Q: What does r2SCAN meta-GGA give for FeCo4Al (space group C2/m)?
A: The density ρ is 7.72 g/cm^3, the E_compound − E_competing phases is 58 meV/atom, the atomization energy per atom is 4.73 eV per atom and the total DOS at the Fermi energy is 0.73 per eV per atom.

Task: estimate the r2SCAN+U+rVV10 result for MnFeO₃H (space group Pbcn).
Answer: net spin moment 0.0 μB/atom

Q: What does r2SCAN+U give for KFeO2 (space group C2/c)?
A: The calculated smallest valence-to-conduction band separation at the same k-point is 2.92 eV.

Task: estimate the r2SCAN+U result for VLa₂O₅ (space group P2₁/c).
Answer: density ρ 5.63 g/cm^3 and E_compound − E_competing phases 8 meV/atom

Q: What does r2SCAN meta-GGA give for FeCoAl4 (space group P4/mmm)?
A: The largest site-resolved magnetic moment is 2.13 μB, the volume magnetization μ0M is 0.20 T, the absolute spin polarisation at the Fermi level is 1 % and the energy gain of the FM state over the most stable alternative spin configuration is 37 meV per magnetic atom.

Task: estimate the r2SCAN meta-GGA result for Sc4InN5 (space group I4/mmm).
Answer: ΔEf -1.4 eV per atom

Task: estimate the r2SCAN meta-GGA result for Mg₄SrO₅ (space group P2₁/m).
Answer: cell volume per atom 12 Å3/atom

Q: What does r2SCAN meta-GGA give for TiPd₂TlO₅ (space group Imma)?
A: The cell volume per atom is 13 Å3/atom.

Q: What does r2SCAN meta-GGA give for the (101̄1) surface of AlGaPd (space group R3̄m)?
A: The surface formation energy is 1.0 J m⁻².

Q: What does r2SCAN meta-GGA give for PtBaS₃ (space group Pnma)?
A: The elastic shear modulus is 30 GPa and the elastic modulus is 77 GPa.

Q: What does r2SCAN meta-GGA give for MoAg₂K₈S₈ (space group Cc)?
A: The density ρ is 2.31 g/cm^3, the E_compound − E_competing phases is 54 meV/atom and the atomization energy per atom is 3.23 eV per atom.

Task: estimate the r2SCAN+rVV10 result for Ga₂SeO₅ (space group Immm).
Answer: net spin moment 0.0 μB/atom

Q: What does r2SCAN meta-GGA give for Ir₇Mn (space group Fm3̄m)?
A: The ΔEf is -0.1 eV per atom.

Q: What does r2SCAN meta-GGA give for Ga₃Mn (space group P4₂/mnm)?
A: The ΔEf is -0.1 eV per atom.

Task: estimate the r2SCAN meta-GGA result for Au₃Ag₅Si₂ (space group Cm).
Answer: ΔEf 0.0 eV per atom

Q: What does r2SCAN meta-GGA give for Ni₂HfYSi₂ (space group P6̄m2)?
A: The ΔEf is -0.9 eV per atom.

Task: estimate the r2SCAN meta-GGA result for the (10-1) surface of CaC2 (space group P2).
Answer: surface formation energy 0.6 J m⁻²

Q: What does r2SCAN+rVV10 give for Zr₆O₆N₂Se₂S (space group P3̄m1)?
A: The net spin moment is 0.0 μB/atom.

Task: estimate the r2SCAN meta-GGA result for InCu₄Y (space group F4̄3m).
Answer: elastic shear modulus 56.9 GPa and elastic modulus 146 GPa

Q: What does r2SCAN meta-GGA give for Co₉NbTa₂ (space group P3̄m1)?
A: The bulk modulus B is 247 GPa.

Q: What does HSE06 hybrid DFT give for CoNi₃O₄ (space group I4/mmm)?
A: The HSE06 Young's modulus is 257 GPa, the HSE06 shear modulus G is 100 GPa and the volumetric elastic modulus is 206 GPa.

Q: What does r2SCAN+rVV10 give for Y₂O₂Te (space group P6₃/mmc)?
A: The cell volume per atom is 19 Å3/atom.

Q: What does HSE06 hybrid DFT give for SnHgPd (space group F4̄3m)?
A: The calculated bandgap is 0.0 eV.

Q: What does HSE06 with spin-orbit coupling give for Sn₂PbHg₃Rb₆ (space group Cmcm)?
A: The calculated bandgap is 0.4 eV.